Q: What does rev-vdW-DF2 with spin-orbit coupling give for ML BN atop polar ML CuInP2Se6 (√7×√7 on 1×1 cells, rotated by 19°, the polar layer strained to fit, the polar layer's dipole away from BN, which lies on its side without the Cu) (remark: not checked against measurements)?
A: The energy of the BN valence-band top with respect to the polar layer's valence-band top is -0.155 eV and the E_VBM(BN) − E_vac(below the polar layer) is -5.877 eV.

Q: What does transition-state theory on rev-vdW-DF2//r²SCAN+rVV10 give for the reaction [C6H13S]* + Ru(tmm)(CO)3 → [C6H13S]Ru(tmm)(CO)2* + CO (Ru(tmm)(CO)3 = tricarbonyl(trimethylenemethane)ruthenium) at a full inhibitor layer of hexanethiol (bound by HexSH → C6H13S* + ½ H2; 5.6 per nm²), less one molecule per cell, on bare TiN(100) (1.78 nm² cell, gas at 10 Pa) (remark: not checked against measurements; a higher saddle may lie on the way; an unconfirmed saddle; other bonds change too; with estimated vibrations)?
A: The base-10 logarithm of the reverse rate coefficient in s⁻¹ at 250 °C is 6.4 and the log10 of the probability of reaction per gas-surface collision at 250 °C is -33.5.

Q: What does r²SCAN+rVV10//PBE0-D3(BJ) give for the gas-phase reaction Si(CH3)3(OC(CH3)(CHC(CH3)(O))) → Si(CH3)3(OH) + CH3C(O)CHCCH2 (remark: not checked against measurements)?
A: The ΔHr(T = 298 K) is 132.2 kJ mol⁻¹.

Task: estimate the ωB97M-V//ωB97X-D3(BJ) result for the gas-phase dissociation SiCpMe⁺ → SiCp⁺ + CH3 (remark: not checked against measurements).
Answer: ΔE of dissociation at 0 K 0.67 eV

Q: What does r²SCAN-D4//ωB97X-D3(BJ) give for the gas-phase dissociative ionization e⁻ + PPhCl2 → PCl2⁺ + Ph + 2 e⁻ (remark: not checked against measurements)?
A: The thermochemical onset at 0 K is 11.79 eV.

Task: estimate the scalar-relativistic r²SCAN result for a free pair of neutral magnesium and osmium atoms (lowest electronic state found, the interaction energy over the bare nuclei's repulsion) (remark: not checked against measurements; lacks spin-orbit coupling, which matters here).
Answer: screening function χ at an internuclear separation of 0.9 Å 0.0115, screening function χ at an internuclear separation of 1 Å 0.00812, screening function χ at an internuclear separation of 1.1 Å 0.00569, screening function χ at an internuclear separation of 1.2 Å 0.00399, screening function χ at an internuclear separation of 1.3 Å 0.00284 and screening function χ at an internuclear separation of 1.4 Å 0.00203

Task: estimate the r²SCAN+rVV10 result for monoclinic (P21/c) HfO2 with Si on 3.12% of the cation sites and uncompensated vacancies on 3.12% of the O sites (stress-free, one quasi-random Hf31SiO62 cell).
Answer: effective number of nearest neighbors of Si 2.0, mean bond length around Si 1.749 Å, effective number of nearest neighbors of Hf 6.6, mean bond length around Hf 2.120 Å, effective number of nearest neighbors of O 3.4 and mean bond length around O 2.113 Å

Task: estimate the ωB97X-D3(BJ) result for gaseous MoMeF⁻ (sextet, anion of: fluoro(methyl)molybdenum) (remark: a ground state's spin is unsure).
Answer: ZPE 0.930 eV, minimum harmonic frequency ω_min 74 cm⁻¹ and largest harmonic wavenumber 2998 cm⁻¹

Task: estimate the DFT-LDA result for polar orthorhombic (Pca21) HfO2 with Al on 12.5% of the cation sites and compensating vacancies on 3.12% of the O sites ((001) film at -2% biaxial strain, one quasi-random Hf28Al4O62 cell, single domain, axis 1 the long one and 3 along the polarization as counted from fluorite) (remark: not checked against measurements; a more distorted form of the stress-free polar phase is lower).
Answer: piezoelectric coefficient e33 -1.94 C m⁻², piezoelectric coefficient e31 -1.07 C m⁻², piezoelectric coefficient e32 -1.73 C m⁻², piezoelectric coefficient e15 -0.02 C m⁻² and piezoelectric coefficient e24 0.62 C m⁻²

Task: estimate the LAK on r²SCAN geometries result for an O atom (bonded to 3 In and 1 Zn; 3.33 Å from the defect) at an O vacancy (charge 0; the missing O was bonded to 1 In, 1 Ga and 1 Zn; nearest metals Zn at 1.5 Å, Ga at 1.7 Å, In at 2.7 Å, Zn at 3.2 Å and Zn at 3.4 Å) in amorphous In-Ga-Zn oxide (In:Ga:Zn = 5:1:6) (remark: such values missed their lab check; a learned potential made the glass; it may ionize in a larger cell).
Answer: electric quadrupole coupling constant C_Q of the O-17 nucleus 1.91 MHz

Task: estimate the ωB97M-V//PBE0-D3(BJ) result for the gas-phase reaction Al(C2H5)2(dmap) → AlH(C2H5)(dmap) + C2H4 (dmap: 1-dimethylamino-2-propoxide) (remark: this method missed its lab check on main-group barriers).
Answer: ΔH‡_298 (single step) 203.5 kJ mol⁻¹

Task: estimate the rev-vdW-DF2//r²SCAN+rVV10 result for the reaction RuCp2 → C10H9Ru* + H* (by C-H scission, with further changes of bonds; RuCp2 = bis(cyclopentadienyl)ruthenium) on bare C54-TiSi2(001) (1.57 nm² cell) (remark: r2SCAN+rVV10 missed its lab check on barriers; a higher saddle may lie on the way; other bonds change too; the slab has a lower form).
Answer: apparent activation energy relative to the separated reactants -1.81 eV

Q: What does scalar-relativistic CCSD(T) give for a free pair of neutral beryllium and barium atoms (lowest electronic state found, relative to the separate atoms) (remark: not checked against measurements)?
A: The interaction energy at a separation of 0.125 Å is 10150.9 eV, the interaction energy at a separation of 0.15 Å is 7413.7 eV, the interaction energy at a separation of 0.2 Å is 4340.0 eV, the interaction energy at a separation of 0.25 Å is 2714.4 eV, the interaction energy at a separation of 0.3 Å is 1795.3 eV and the interaction energy at a separation of 0.35 Å is 1252.5 eV.

Task: estimate the r2SCAN meta-GGA result for an O atom (bonded to 2 In and 1 Ga; 2.44 Å from the defect) at an O vacancy (charge +2; the missing O was bonded to 1 In, 1 Ga and 2 Zn; nearest metals Ga at 1.9 Å, In at 2.1 Å, Zn at 2.5 Å, Zn at 2.5 Å and In at 3.7 Å) in a-InGaZnO4 (cooling rate 3 K/ps) (remark: such values missed their lab check; a learned potential made the glass).
Answer: electric quadrupole coupling constant C_Q of the O-17 nucleus 5.40 MHz and ηQ 0.46

Q: What does DFT-LDA give for a parallel bilayer of BN in Ab Ab stacking (under a vertical pressure of 4 GPa, sites lettered from the bottom, anions in capitals) (remark: not checked against measurements)?
A: The energy (enthalpy) relative to Ab Bc stacking is 66.78 meV per unit cell and the perpendicular distance between facing atomic planes of neighbouring layers is 3.246 Å.

Q: What does r²SCAN-D4//ωB97X-D3(BJ) give for the gas-phase dissociative electron attachment e⁻ + SnH(OMe)2 → SnH(OMe)⁻ + OCH3 (remark: not checked against measurements)?
A: The thermochemical onset at 0 K is 0.75 eV.

Q: What does PW6B95-D3(BJ)//ωB97X-D3(BJ) give for the reactant complex of the gas-phase oxidative addition Ir(acac) + CH3OH → IrH(CH3O)(acac) (singlet; acac: acetylacetonate) (remark: not checked against measurements)?
A: The ΔH(298 K) relative to separated reactants is -113.2 kJ mol⁻¹.

Q: What does transition-state theory on optB88-vdW//r²SCAN+rVV10 give for butanal adsorbed on amorphous Si3N4 with 4.3 NH2 and 4.3 NH per nm² (1.16 nm² cell, gas at 10 Pa) (remark: not checked against measurements; one patch of a glass that a learned potential made; the slab has a lower form)?
A: The log10 θ_mol,eq (fractional, non-reactive) at 250 °C is -6.0.

Q: What does LC-ωPBE-D3(BJ)/SMD//B3LYP-D4 with no outer waters give for the aqueous conversion of [Si(C7H5O3)(OH)3] (tetrahedral, singlet, ligand bound by 1 carboxyl O, protonated at phenolic O) to [Si(C7H4O3)(OH)2] (tetrahedral, singlet, ligand bound by 1 carboxyl O and 1 phenolic O) (balanced by liquid water; ligand, in any protonation state: salicylate) (remark: not checked against measurements)?
A: The change in standard Gibbs free energy at 25 °C is 6.5 kJ mol⁻¹.

Task: estimate the harmonic transition-state theory on rev-vdW-DF2 result for the reaction cyclo[CH2CH2CH2CHCH]* → cyclo[CH2CH2CHCHCH]* + H* on Mo/Si-terminated tetragonal MoSi2(110) (remark: this method missed its lab check on barriers).
Answer: log10 of the forward rate constant in s⁻¹ at 200 °C 8.0, log10 of the forward rate constant in s⁻¹ at 300 °C 8.9, log10 of the forward rate constant in s⁻¹ at 400 °C 9.5, log10(k_rev/s⁻¹) at 300 °C, per site at unit coverages 8.5 and log10 of the reaction probability per gas-surface collision at 300 °C -0.1

Task: estimate the r²SCAN + T-matrix and Boltzmann transport result for Ca on Si's site in zinc-blende GeSi [F-43m] (ordered model, neutral, Ca relaxed off the site, 1e20 defects/cm³, 300 K, relaxation-time approximation) (remark: this method missed its lab check; rough, as its electronic state depends on the k-points; the real, disordered material conducts heat much less well; rough, as an atom is too loosely held to be harmonic; sensitive to a small gap between the defect's levels).
Answer: frequency up to which the spectral thermal conductivity integrates to 50% of κ_lat 1.3 THz and phonon MFP Λ at κ_cum/κL = 50% 280 nm

Q: What does RPBE//rev-vdW-DF2 give for cleavage of acac* into CH3C(O)CHC(CH2)O* and H* on Al/Ir-terminated IrAl(110) (acac: acetylacetonate)?
A: The activation energy from the adsorbed reactant is 0.62 eV.

Q: What does HISS give for substitutional N on the O site (N_O) in wurtzite ZnO (net spin 2 μB at charge +1 and 1 μB at charge 0) (remark: one charge is never the lowest (negative U); such values missed their lab check)?
A: The vertical emission energy for recombination of a conduction band electron with the defect in charge state +1 is 1.36 eV, the vertical photoionisation energy for electron release from charge state 0 is 3.45 eV and the vertical optical ionization energy, hole to the valence band, initial charge state +1 is 2.10 eV.

Q: What does r2SCAN meta-GGA give for a Mg–C defect pair (Mg_Zr–C_O) in m-ZrO2 (charge +2, on the O site with 3 Zr at 2.05 to 2.16 Å)?
A: The Bader effective charge of an individual O atom at a distance of 4.0 Å from the defect center is -1.31 e, the Bader effective charge of an individual Zr atom at a distance of 4.1 Å from the defect center is 2.66 e and the Bader effective charge of an individual O atom at a distance of 4.1 Å from the defect center is -1.35 e.

Q: What does RPBE//rev-vdW-DF2 give for the reaction N2* → 2 N* on Si-terminated TiSi(210) (axes b < c < a)?
A: The activation energy from the adsorbed reactant is 1.37 eV and the ETS relative to the gas-phase reactant is 1.08 eV.

Task: estimate the r2SCAN meta-GGA result for an interstitial H atom (H_i) in corundum (Al2O3) (charge +1, C1 symmetry, local vibrational mode: the highest of 3, mainly a stretch of O-H) (remark: rough, as the stretch pulls hard on its neighbours).
Answer: harmonic frequency shift on replacing the defect's hydrogen with deuterium -850.2 cm⁻¹, H/D wavenumber ratio in the harmonic approximation on deuteration of the defect 1.373 and harmonic wavenumber shift Δν for ¹⁸O-for-¹⁶O substitution at one oxygen atom 1.00 Å from the defect's hydrogen -10.1 cm⁻¹

Q: What does rev-vdW-DF2//r²SCAN+rVV10 give for the reaction Sn (second layer) + Si (top layer) → Sn (top layer) + Si (second layer) (direct exchange between the top two layers; the two bonded atoms swap places directly, with no adatom or vacancy to help) on clean Si(001)-2x1 (2.36 nm² cell) (remark: not checked against measurements; a bare dimer is flat rather than buckled in some state; its electronic state is in doubt)?
A: The Ea is 0.85 eV and the activation energy for the back reaction is 1.29 eV.

Task: estimate the r²SCAN on r²SCAN+rVV10 geometries result for a surface O atom (bonded to Si, and to Al of the adsorbate; 2.2 Å below the adsorbate-free surface's top heavy atom) beside reacted AlMe3 (split into C2H6Al (on O) and CH3 (on Si)) on OH-terminated amorphous SiO2 (4.1 OH nm⁻²) (coverage 0.69 per nm²) (remark: one small patch, and a learned potential made the glass; the surface is metastable, as it has a lower form; other products may be lower).
Answer: ground-state Bader charge of O -1.62 e and QTAIM charge of O in the presence of the core hole, including the hole's charge -0.90 e

Task: estimate the HSE06 on r²SCAN geometries result for a Ga atom (bonded to 4 O; 3.55 Å from the defect) at an O vacancy holding one H (charge +1; as H on metal; the missing O was bonded to 1 In and 2 Ga; nearest metals Zn at 2.0 Å, In at 2.3 Å, Ga at 2.7 Å, Ga at 3.1 Å and Ga at 3.4 Å) in amorphous mixed oxide of indium, gallium and zinc in the atomic proportions 1:4:1 (remark: such values missed their lab check; a learned potential made the glass; includes a lasting rearrangement of the glass).
Answer: gallium-71 quadrupolar coupling C_Q 16.4 MHz

Task: estimate the r2SCAN meta-GGA result for an O atom (bonded to 3 Ga; 2.92 Å from the defect) at an O vacancy (charge 0; the missing O was bonded to 2 In, 1 Ga and 1 Zn; nearest metals Ga at 1.5 Å, In at 1.9 Å, Zn at 2.0 Å, In at 2.6 Å and Ga at 3.0 Å) in amorphous In-Ga-Zn oxide (In:Ga:Zn = 3:1:2) (remark: such values missed their lab check; a learned potential made the glass).
Answer: electric quadrupole coupling constant C_Q of the O-17 nucleus 5.83 MHz and ηQ 0.62

Task: estimate the rev-vdW-DF2 result for C2H2* → 2 CH* on Si-terminated Mo3Si(110).
Answer: breaking C–C bond length in the transition state 2.16 Å, rigid-slab imaginary frequency at the first-order saddle point, given as a positive number 286 cm⁻¹, q_Bader(ads) at the TS -1.87 e and zero-point energy contribution to the forward activation barrier -0.09 eV

Q: What does DFT (PBEsol) give for interstitial H in a stack of monoclinic ZrO2(010) between TiN(001) electrodes with 5.5 extra O per nm² (3.3 Å inside the electrode from interface 1, 9.2×10¹³ per cm²) (remark: one site in one model; only metastable here)?
A: The Bader charge of the H atom is -0.35 e.